## CaHg2 (space group P6/mmm)
r²SCAN results
remark: without LO-TO splitting
ω_max(Γ): 126 cm-1

## CuP2O6 (space group C2/c)
r²SCAN results
remark: without LO-TO splitting
ω_max(Γ): 1313 cm-1

## MnCrO4 (space group Cmcm)
r2SCAN+U results
remark: without LO-TO splitting
ω_max(Γ): 948 cm-1

## ZnInAsSe (space group R3m)
r2SCAN+rVV10 results
remark: without LO-TO splitting
ω_max(Γ): 237 cm-1

## BaZnCr2O8 (space group R-3)
r²SCAN results
remark: without LO-TO splitting
ω_max(Γ): 953 cm-1

## K2UO4 (space group I4/mmm)
r²SCAN results
remark: without LO-TO splitting
ω_max(Γ): 689 cm-1

## YRh3Si2 (space group Imma)
r²SCAN results
remark: without LO-TO splitting
ω_max(Γ): 437 cm-1

## CuCrSbO6 (space group P42nm)
r2SCAN+U results
remark: without LO-TO splitting
ω_max(Γ): 773 cm-1